crystal  symmetry  system  method  remark  result
hexagonal Nb3MnSe6  P6322  Ti_Nb center (site 2 of 2), 1/12 substitution  PBEsol  -  near-Fermi-level density of states (DOS, window half-width ≈ 0.4 eV) 0.430 states/eV per atom; net μ_spin per cell 15.72 μB; maximum atom-resolved spin moment 3.739 μB
Tl2HgSe2  Pbam  -  PBEsol  -  cell volume per atom 29.1 A^3/atom
tetragonal TaNb6  I4/mmm  -  HSE06  -  near-Fermi-level density of states (DOS, window half-width ≈ 0.4 eV) 1.187 states/eV per atom
cubic HfAuCuIn  F-43m  (110)-oriented surface, slab thickness = 6.9 Å  PBEsol  -  near-Fermi-level density of states (DOS, window half-width ≈ 0.2 eV) 0.714 states/eV per atom
trigonal SrTa2O6  P-31m  -  r²SCAN  -  formation energy -3.28 eV per atom
Pd3Te2  Ibam  (010) surface, 21.9 Å film  HSE06  doubtful: it includes the strain energy of another functional's geometry  surface energy per unit area 0.38 J m⁻²
orthorhombic LiLaGe2  Pnma  (001)-oriented surface, slab thickness = 21.5 Å  r²SCAN  -  average distance from each atom to its closest neighbor 2.703 Å; geometric slab thickness excluding atomic radii 20.50 Å; shortest interatomic distance d_min 2.529 Å
orthorhombic Zn2InPN4  Pmn21  Zr_In center, 1/4 substitution  HSE06  doubtful: the moment doesn't fit the electron count, so bands are partly filled on this k-mesh  theoretical max. energy gap near E_F 2.854 eV; theoretical gap between the highest occupied and lowest unoccupied levels 0.000 eV; net μ_spin per cell 0.750 μB; maximum atom-resolved spin moment 0.488 μB